Computed values

indium aluminum gallium oxide (In₂AlGaO₆) (space group R3), [11̄00]–[0001] shear strain: +1.5%; PBEsol (remark: doubtful); harmonic mean of the directional hole effective masses: 1.656 m_e
tin oxide (SnO₂) (space group P6₂22); PBEsol (remark: doubtful); harmonic mean of the directional hole effective masses: 6.293 m_e
ordered Hf₀.₇₅Zr₀.₂₅O₂ (space group I4̄2m), under uniaxial strain of +2% in the [001] direction; vdW-DF-cx; harmonic mean of the directional hole effective masses: 1.206 m_e
SnSi₂O₆ (space group C222); PBEsol (remark: doubtful); harmonic mean of the directional hole effective masses: 1.901 m_e
gallium phosphide (GaP) (space group R3̄m), -2.4% (101̄0) biaxial strain, out-of-plane dimension fixed; mBJ; harmonic mean of the directional hole effective masses: 0.323 m_e; vs measured: unstrained GaP (zincblende, F-43m): hole mass = 0.5 m_e (300 K)
In₆TeSe₂S₃ (space group Cm), under uniaxial strain of -3.6% in the [100] direction; LDA; harmonic mean of the directional hole effective masses: 0.132 m_e
ordered InSe₀.₇₅S₀.₂₅ (space group P3m1), under uniaxial strain of +1% in the [11̄00] direction; PBE+D3(BJ); harmonic mean of the directional hole effective masses: 0.120 m_e; E_strained − E_unstrained: 0.370 meV atom⁻¹; σ_uniaxial (tensile > 0): 0.566 GPa
Ba₃S₂Se (space group P6̄m2); LDA; harmonic mean of the directional hole effective masses: 1.729 m_e